HfTi3O8 [C222], +1.5% biaxial strain in the (100) plane | CHGNet 0.3.0 (machine-learned potential) | cell volume per atom: 12.5 Å^3/atom